DFT results

When CHOH* → CH* + OH* on Ru(10-15) is calculated with RPBE//rev-vdW-DF2, the activation energy (E_a) relative to the adsorbed reactant state is 0.84 eV.
We ran r2SCAN-D4//PBE0-D3(BJ) on the gas-phase reaction P(vinyl)3 → PH(vinyl)2 + C2H2 (remark: not checked against measurements) and found that its enthalpy of reaction at 298 K is 180.0 kJ/mol.
We ran rev-vdW-DF2//r2SCAN+rVV10 on the CO/α-Al₂O₃(0001) adsorption system, fluorinated surface with 15.3 bridging fluorine atoms/nm² (coverage 0.73 per nm², intact) (remark: not checked against measurements) and found that its ΔE_ads (negative means binding) is -0.10 eV.
When gaseous Mo(CO)(N2) (name: carbonyl(dinitrogen)molybdenum) is calculated with ωB97M-V//ωB97X-D3(BJ) (remark: the singlet is spin-contaminated, so the true gap may differ much; a ground state's spin is unsure), the spin-splitting energy E_singlet − E_quintet (no ZPE) is 0.42 eV.
When monolayer HfSe2 on a polar monolayer of α-In2Se3-type In2S3 (1×1 on 1×1 cells, the polar layer strained to fit, the polar layer's dipole towards HfSe2, which lies on its fourfold side) is calculated with rev-vdW-DF2 with spin-orbit coupling (remark: not checked against measurements), the zone-center VBM energy with the top-side vacuum level set to zero is -5.416 eV, the VBM weight on layer 1 from the bottom is 100 %, the VBM weight on layer 2 from the bottom is 0.00 %, the M-point conduction-band minimum (CBM) measured from the upper-surface vacuum level is -5.185 eV, the wavefunction weight on layer 1 from the bottom at the conduction band edge E_c is 1 % and the wavefunction weight on layer 2 from the bottom at the conduction band edge E_c is 99 %.
We ran HSE06 hybrid DFT on the Pt-Zn pair (Pt(Si)–Zn(Si)) in Si (elemental silicon) (net spin 0 μB at charge 0 and 1 μB at charge -1) (remark: from an extrapolated curve; such barriers missed their lab check, and real ones can be far lower) and found that its ΔE_b for electron capture, q = 0 (classical, from potential energy curves along the configuration coordinate) is 0.01 eV.
We ran r2SCAN meta-GGA on the (433) twin interface in beta-tin (remark: not checked against measurements; r2SCAN puts another bulk phase lower; a lower structure may exist; may depend on the cell's size; the boundary is a wide layer) and found that its ideal work of separation referenced to relaxed pristine surfaces is 0.76 J m⁻².
We ran HSE06 ΔSCF on r2SCAN geometries on an O atom (of a hydroxyl; neighbours In at 2.06 Å (which has 5 O), In at 2.12 Å (6 O); H at 0.974 Å; 0.97 Å from the defect) at interstitial H (charge -1; as a hydroxyl; nearest metals Zn at 2.2 Å, In at 2.4 Å, In at 2.6 Å, Ga at 2.7 Å and Zn at 3.2 Å) in amorphous In-Ga-Zn oxide (In:Ga:Zn = 4:1:1) (remark: a learned potential made the glass; the structure isn't a minimum in HSE06; metals trap two of the electrons, and in HSE06 such forms are almost never as stable as charge +1; includes a lasting rearrangement of the glass; without the cell's charged background, about 0.2 eV higher per unit of positive charge) and found that its ΔE_B(O 1s) with respect to the pristine-film O average is 1.32 eV.